Computed values

PBE0-D3(BJ)//ωB97X-D3(BJ) gives the gas-phase dissociative ionization e⁻ + Fe(C4H6)(CO)3 → Fe(C4H6)(CO)2⁺ + CO + 2 e⁻ (ligand: butadiene) (remark: not checked against measurements; the double hybrid and the other functionals disagree; a ground state's spin is unsure) a thermochemical threshold energy at 0 K of 8.56 eV.

CCSD(T)//ωB97X-D3(BJ) gives the gas-phase dissociative ionization e⁻ + SiH3(OMe) → SiH2(OMe)⁺ + H + 2 e⁻ (remark: not checked against measurements) a thermochemical threshold energy at 0 K of 10.92 eV.

PBE0-D3(BJ)//ωB97X-D3(BJ) predicts that the gas-phase dissociative electron attachment e⁻ + GeH2(tBu) → GeH2⁻ + tBu (remark: not checked against measurements) has a thermochemical threshold energy at 0 K of 0.63 eV.

ωB97M-V//ωB97X-D3(BJ) predicts that the gas-phase ion-pair formation e⁻ + dmp → (CH3)2NCH2CHCH2⁺ + H⁻ + e⁻ (parent molecule: 3-dimethylaminopropyl radical) (remark: not checked against measurements) has a thermochemical threshold energy at 0 K of 8.30 eV.

CCSD(T)//ωB97X-D3(BJ) predicts that the gas-phase dissociative electron attachment e⁻ + α-terpinene → C9H13⁻ (SMILES C[CH]C1=CC=C(C)CC1) + CH3 (parent molecule: 1-isopropyl-4-methyl-1,3-cyclohexadiene) (remark: not checked against measurements) has a thermochemical threshold energy at 0 K of 2.21 eV.

B2GP-PLYP-D3(BJ)//ωB97X-D3(BJ) gives the gas-phase dissociative electron attachment e⁻ + SnCl2(OEt) → SnCl2 + OEt⁻ (remark: not checked against measurements) a thermochemical threshold energy at 0 K of -0.29 eV.

PBE0-D3(BJ)//ωB97X-D3(BJ) predicts that the O⁻ + InF⁺ ion-pair channel of gas-phase InOF under electron impact (remark: not checked against measurements) has a thermochemical threshold energy at 0 K of 10.44 eV.

CCSD(T)//ωB97X-D3(BJ) gives the gas-phase dissociative electron attachment e⁻ + SnH(vinyl) → Sn(vinyl) + H⁻ (remark: not checked against measurements) a thermochemical threshold energy at 0 K of 1.90 eV.

ωB97M-V//ωB97X-D3(BJ) predicts that the gas-phase dissociative electron attachment e⁻ + SnBr3I → SnBr3⁻ + I (remark: not checked against measurements) has a thermochemical threshold energy at 0 K of -1.74 eV.

CCSD(T)//ωB97X-D3(BJ) gives the electron-induced ionization and fragmentation of an isolated Rh(O$_{2}$CH) molecule into atomic rhodium and a rearranged O$_{2}$CH⁺ ion (2 outgoing electrons) (remark: not checked against measurements; a ground state's spin is unsure; an atom's spin-orbit lowering may be too small) a thermochemical threshold energy at 0 K of 11.25 eV.

B2GP-PLYP-D3(BJ)//ωB97X-D3(BJ) predicts that the BH(OH)⁻ + OH channel of dissociative attachment to BH(OH)$_{2}$ in the gas phase (remark: not checked against measurements) has a thermochemical threshold energy at 0 K of 6.36 eV.

ωB97M-V//ωB97X-D3(BJ) predicts that the gas-phase dissociative electron attachment e⁻ + SiH2(tBu) → SiH(tBu) + H⁻ (remark: not checked against measurements) has a thermochemical threshold energy at 0 K of 1.99 eV.